First-principles data

At the PBEsol level, AuPdSc2 (P4/mmm) (remark: without LO-TO splitting) shows a highest Γ-point phonon frequency of 265 cm^-1. At the PBEsol level, lutetium niobate (P4/nbm) (remark: without LO-TO splitting) shows a highest Γ-point phonon frequency of 770 cm^-1. According to r²SCAN+D3(BJ), B2NP (P-4m2) (remark: without LO-TO splitting) has a highest Γ-point phonon frequency of 996 cm^-1. At the PET-OMAD-S (machine-learned potential) level, Sb2Sc3Se (Immm) (-1.2% axial strain in the [100] direction) (remark: without LO-TO splitting) shows a highest Γ-point phonon frequency of 249 cm^-1. According to PBEsol, Al2In3Ti3 (P-62m) (remark: without LO-TO splitting) has a highest Γ-point phonon frequency of 325 cm^-1. At the HSE06+D3(BJ) level, SSnTe (P63mc) (+2% axial strain in the [1-100] direction) (remark: without LO-TO splitting) shows a highest Γ-point phonon frequency of 296 cm^-1. According to PBEsol, thortveitite (scandium disilicate) (+3% biaxial strain parallel to (100)) (remark: without LO-TO splitting) has a highest Γ-point phonon frequency of 1117 cm^-1. According to PET-OMat-S (machine-learned potential), delta-Al3Pd2 (remark: without LO-TO splitting) has a highest Γ-point phonon frequency of 325 cm^-1. According to HSE06, BiHfNi (F-43m) (+3% biaxial strain parallel to (110)) (remark: without LO-TO splitting) has a highest Γ-point phonon frequency of 189 cm^-1. At the r2SCAN level, ordered Sn0.5Ge0.5Pb3 (P3m1) (remark: without LO-TO splitting) shows a highest Γ-point phonon frequency of 165 cm^-1. At the PBEsol level, ordered AlP0.5As0.5 (P3m1) (at a pressure of 0.5 GPa) (remark: without LO-TO splitting) shows a highest Γ-point phonon frequency of 416 cm^-1. At the PET-OMAD-S (machine-learned potential) level, Al2SSi (I-42d) (remark: without LO-TO splitting) shows a highest Γ-point phonon frequency of 475 cm^-1. According to r2SCAN, CaMo2O5 (P21/m) (-1.5% biaxial strain in the (100) plane) (remark: without LO-TO splitting) has a highest Γ-point phonon frequency of 859 cm^-1. According to PBEsol, CdCl6GeK2 (R3) (remark: without LO-TO splitting) has a highest Γ-point phonon frequency of 263 cm^-1. According to HSE06, ScNi5 (F-43m) (+1.6% biaxial strain in the (111) plane) (remark: without LO-TO splitting) has a highest Γ-point phonon frequency of 386 cm^-1. According to rVV10, alpha-tin monoxide (P4/nmm) (-3% axial strain in the [110] direction) (remark: without LO-TO splitting) has a highest Γ-point phonon frequency of 478 cm^-1. According to r2SCAN, Sc3Te (Cmcm) (remark: without LO-TO splitting) has a highest Γ-point phonon frequency of 241 cm^-1. At the r2SCAN level, PtSSi (Pca21) (at a pressure of 5 GPa) (remark: without LO-TO splitting) shows a highest Γ-point phonon frequency of 468 cm^-1. At the r2SCAN level, ORb2Se2Zn2 (C2/m) (under uniaxial strain of +2% in the [100] direction, other dimensions fixed) (remark: without LO-TO splitting) shows a highest Γ-point phonon frequency of 624 cm^-1. At the WC level, ordered Mg0.5Cd0.5Se (P4/mmm) (remark: without LO-TO splitting) shows a highest Γ-point phonon frequency of 186 cm^-1. At the AM05 level, Co2LiSi (Fm-3m) (constrained to the LiRh2Si lattice) (remark: without LO-TO splitting) shows a highest Γ-point phonon frequency of 453 cm^-1. According to PBEsol, AgIn5 (P4/mmm) (remark: without LO-TO splitting) has a highest Γ-point phonon frequency of 115 cm^-1. According to PET-OMat-S (machine-learned potential), Cu4MgZr (F-43m) (remark: without LO-TO splitting) has a highest Γ-point phonon frequency of 300 cm^-1. According to SevenNet-0 (machine-learned potential), Au3CaTi2 (P4/mmm) (remark: without LO-TO splitting) has a highest Γ-point phonon frequency of 204 cm^-1. According to PBEsol, Al2GaSb3 (C2221) (remark: without LO-TO splitting) has a highest Γ-point phonon frequency of 329 cm^-1. According to r2SCAN, F6LiV (Fm-3m) (remark: without LO-TO splitting) has a highest Γ-point phonon frequency of 695 cm^-1. At the r²SCAN+D3(BJ) level, Zr3S2Se4 (R3) (+1% uniaxial strain along [0001]) (remark: without LO-TO splitting) shows a highest Γ-point phonon frequency of 307 cm^-1. According to SevenNet-l3i5 (machine-learned potential), TiV2C2 (Immm) (remark: without LO-TO splitting) has a highest Γ-point phonon frequency of 676 cm^-1. At the r2SCAN level, BeCdHg3S5 (R3m) (remark: without LO-TO splitting) shows a highest Γ-point phonon frequency of 614 cm^-1. At the r2SCAN level, FeMn2Ti3 (P4/mmm) (+3% biaxial strain parallel to (001)) (remark: doubtful; without LO-TO splitting) shows a highest Γ-point phonon frequency of 252 cm^-1. According to PET-OMAD-S (machine-learned potential), Al6BaCu (P4/mmm) (remark: without LO-TO splitting) has a highest Γ-point phonon frequency of 378 cm^-1. At the PBEsol level, LiS2Y (P3m1) (remark: without LO-TO splitting) shows a highest Γ-point phonon frequency of 399 cm^-1.